crystal, case, method, remark, result
"hydroxylated monoclinic HfO2(-111), with 2.3 terminal OH and 2.3 bridging OH per nm²", "C atom (bonded to 3 H and Al, and to Hf of the surface) of intact adsorbed AlMe2(OiPr), coverage 0.76 per nm²", HSE06 ΔSCF on r2SCAN+rVV10 geometries, "its lab check passed, but had no case like this", C 1s XPS binding energy referred to the vacuum level of the surface before adsorption and calibrated to a single measured peak 288.16 eV
amorphous form of InGaZnO4, "O atom (neighbours Ga at 1.89 Å (which has 4 O), Zn at 2.06 Å (4 O), Zn at 2.08 Å (3 O), In at 2.17 Å (5 O); 2.83 Å from the defect) at interstitial H (charge -1; as H on metal; nearest metals Zn at 1.6 Å, Zn at 1.7 Å, Zn at 3.0 Å, Ga at 3.1 Å and Zn at 3.2 Å)", LAK ΔSCF on r2SCAN geometries, "not checked against measurements; a learned potential made the glass; usually not the lowest form at this charge; without the cell's charged background, about 0.2 eV higher per unit of positive charge", "O 1s chemical shift in binding energy, referenced to the average of all O sites in the defect-free film 0.29 eV"